- (HF)(HCl)4 system under study: counterpoise-corrected MP2/CBS with CCSD(T) correction for pairs and strains binding energy per monomer 12.4 kJ mol⁻¹